Simulation summary

* Si0.1875Ge0.78125Sn0.03125/Ge on Ge(001): HSE06 with spin–orbit coupling conduction band discontinuity ΔE$_c$ (positive if higher in Ge) -0.041 eV, valence band discontinuity ΔE$_v$ (positive if higher in Si$_{0.1875}$Ge$_{0.78125}$Sn$_{0.03125}$) -0.097 eV, calculated energy gap of Si$_{0.1875}$Ge$_{0.78125}$Sn$_{0.03125}$ 0.854 eV, calculated energy gap of Ge 0.716 eV
* In$_x$Al$_{1-x}$As (x = 0.5625)/Zn$_x$Cd$_{1-x}$Se (x = 0.5625) on a (110) InP substrate: HSE06 with spin–orbit coupling (remark: this method failed a lab check: barrier for electrons) conduction band discontinuity ΔE$_c$ (positive if higher in Zn$_{0.5625}$Cd$_{0.4375}$Se) -0.274 eV
* β-AlIn0.25Ga0.75O3/β-In0.25Ga1.75O3 on β-In0.25Ga1.75O3(010): a dielectric-dependent hybrid with spin–orbit coupling conduction band discontinuity ΔE$_c$ (positive if higher in β-In$_{0.25}$Ga$_{1.75}$O$_3$) -0.814 eV, calculated energy gap of β-AlIn$_{0.25}$Ga$_{0.75}$O$_3$ 5.578 eV, calculated energy gap of β-In$_{0.25}$Ga$_{1.75}$O$_3$ 4.747 eV
* Al$_{0.8125}$Ga$_{0.1875}$As$_{0.4375}$P$_{0.5625}$/GaP on a (110) GaP substrate: HSE06 with spin–orbit coupling conduction band discontinuity ΔE$_c$ (positive if higher in GaP) 0.528 eV, valence band discontinuity ΔE$_v$ (positive if higher in Al$_{0.8125}$Ga$_{0.1875}$As$_{0.4375}$P$_{0.5625}$) -0.088 eV, calculated energy gap of Al$_{0.8125}$Ga$_{0.1875}$As$_{0.4375}$P$_{0.5625}$ 1.778 eV, calculated energy gap of GaP 2.218 eV
* Si$_{1-x}$Ge$_x$ (x = 0.03125)/Si$_{1-x}$Ge$_x$ (x = 0.40625) on a (001) Si$_{0.96875}$Ge$_{0.03125}$ substrate: HSE06 with spin–orbit coupling conduction band discontinuity ΔE$_c$ (positive if higher in Si$_{0.59375}$Ge$_{0.40625}$) 0.137 eV, valence band discontinuity ΔE$_v$ (positive if higher in Si$_{0.96875}$Ge$_{0.03125}$) -0.395 eV, calculated energy gap of Si$_{0.96875}$Ge$_{0.03125}$ 1.105 eV, calculated energy gap of Si$_{0.59375}$Ge$_{0.40625}$ 0.847 eV
* BaZrO$_3$/SrZr$_x$Sn$_{1-x}$O$_3$ (x = 0.75) on a (001) SrZr$_{0.75}$Sn$_{0.25}$O$_3$ substrate: a dielectric-dependent hybrid with spin–orbit coupling (remark: this method failed a lab check: barrier for electrons) conduction band discontinuity ΔE$_c$ (positive if higher in SrZr$_{0.75}$Sn$_{0.25}$O$_3$) 0.782 eV
* Al$_{0.0625}$Ga$_{0.9375}$As$_{0.125}$Sb$_{0.875}$/In$_x$Ga$_{1-x}$As (x = 0.9375) on a (001) InAs substrate: HSE06 with spin–orbit coupling conduction band discontinuity ΔE$_c$ (positive if higher in In$_{0.9375}$Ga$_{0.0625}$As) -0.788 eV, valence band discontinuity ΔE$_v$ (positive if higher in Al$_{0.0625}$Ga$_{0.9375}$As$_{0.125}$Sb$_{0.875}$) 0.500 eV, calculated energy gap of Al$_{0.0625}$Ga$_{0.9375}$As$_{0.125}$Sb$_{0.875}$ 0.565 eV, calculated energy gap of In$_{0.9375}$Ga$_{0.0625}$As 0.277 eV
* In$_{0.6875}$Al$_{0.3125}$As$_{0.375}$P$_{0.625}$/In$_{0.125}$Al$_{0.1875}$Ga$_{0.6875}$As on a (001) InP substrate: HSE06 with spin–orbit coupling conduction band discontinuity ΔE$_c$ (positive if higher in In$_{0.125}$Al$_{0.1875}$Ga$_{0.6875}$As) -0.238 eV, valence band discontinuity ΔE$_v$ (positive if higher in In$_{0.6875}$Al$_{0.3125}$As$_{0.375}$P$_{0.625}$) -0.411 eV, calculated energy gap of In$_{0.6875}$Al$_{0.3125}$As$_{0.375}$P$_{0.625}$ 1.554 eV, calculated energy gap of In$_{0.125}$Al$_{0.1875}$Ga$_{0.6875}$As 0.905 eV
* In$_x$Al$_{1-x}$As (x = 0.4375)/In$_x$Al$_{1-x}$P (x = 0.9375) on a (001) InP substrate: HSE06 with spin–orbit coupling conduction band discontinuity ΔE$_c$ (positive if higher in In$_{0.9375}$Al$_{0.0625}$P) -0.228 eV, valence band discontinuity ΔE$_v$ (positive if higher in In$_{0.4375}$Al$_{0.5625}$As) 0.183 eV, calculated energy gap of In$_{0.4375}$Al$_{0.5625}$As 1.528 eV, calculated energy gap of In$_{0.9375}$Al$_{0.0625}$P 1.483 eV
* CdS/ZnSe0.3125Te0.6875 on InP(110): HSE06 with spin–orbit coupling conduction band discontinuity ΔE$_c$ (positive if higher in ZnSe$_{0.3125}$Te$_{0.6875}$) 1.035 eV, valence band discontinuity ΔE$_v$ (positive if higher in CdS) -1.254 eV, calculated energy gap of CdS 2.087 eV, calculated energy gap of ZnSe$_{0.3125}$Te$_{0.6875}$ 1.868 eV
* SrTiO$_3$/LaGaO$_3$ on a (001) LaGaO$_3$ substrate: a dielectric-dependent hybrid with spin–orbit coupling (remark: this method failed a lab check: barrier for electrons) conduction band discontinuity ΔE$_c$ (positive if higher in LaGaO$_3$) 2.022 eV
* Si$_{1-x}$Ge$_x$ (x = 0.53125)/Si$_{1-x}$Sn$_x$ (x = 0.125) on a (001) Si$_{0.25}$Ge$_{0.75}$ substrate: HSE06 with spin–orbit coupling conduction band discontinuity ΔE$_c$ (positive if higher in Si$_{0.875}$Sn$_{0.125}$) -0.179 eV, valence band discontinuity ΔE$_v$ (positive if higher in Si$_{0.46875}$Ge$_{0.53125}$) 0.111 eV, calculated energy gap of Si$_{0.46875}$Ge$_{0.53125}$ 0.836 eV, calculated energy gap of Si$_{0.875}$Sn$_{0.125}$ 0.768 eV
* AlAs$_{1-x}$P$_x$ (x = 0.0625)/In$_x$Ga$_{1-x}$P (x = 0.75) on a (001) In$_{0.75}$Ga$_{0.25}$P substrate: HSE06 with spin–orbit coupling conduction band discontinuity ΔE$_c$ (positive if higher in In$_{0.75}$Ga$_{0.25}$P) -0.208 eV, valence band discontinuity ΔE$_v$ (positive if higher in AlAs$_{0.9375}$P$_{0.0625}$) -0.019 eV, calculated energy gap of AlAs$_{0.9375}$P$_{0.0625}$ 1.795 eV, calculated energy gap of In$_{0.75}$Ga$_{0.25}$P 1.567 eV
* KNbO3/Ba0.5Sr0.5Hf0.75Ti0.25O3 on Ba0.5Sr0.5Hf0.75Ti0.25O3(001): a dielectric-dependent hybrid with spin–orbit coupling (remark: this method failed a lab check: barrier for electrons) conduction band discontinuity ΔE$_c$ (positive if higher in Ba$_{0.5}$Sr$_{0.5}$Hf$_{0.75}$Ti$_{0.25}$O$_3$) 1.347 eV
* ZnS$_{1-x}$Te$_x$ (x = 0.5625)/Zn$_x$Cd$_{1-x}$S (x = 0.5) on a (001) ZnSe substrate: HSE06 with spin–orbit coupling conduction band discontinuity ΔE$_c$ (positive if higher in Zn$_{0.5}$Cd$_{0.5}$S) -0.699 eV, valence band discontinuity ΔE$_v$ (positive if higher in ZnS$_{0.4375}$Te$_{0.5625}$) 1.291 eV, calculated energy gap of ZnS$_{0.4375}$Te$_{0.5625}$ 1.977 eV, calculated energy gap of Zn$_{0.5}$Cd$_{0.5}$S 2.570 eV
* K$_{0.5}$Na$_{0.5}$Nb$_{0.5}$Sb$_{0.5}$O$_3$/SrHfO$_3$ on a (001) La$_{0.5}$Y$_{0.5}$ScO$_3$ substrate: a dielectric-dependent hybrid with spin–orbit coupling (remark: this method failed a lab check: barrier for electrons) conduction band discontinuity ΔE$_c$ (positive if higher in SrHfO$_3$) 1.744 eV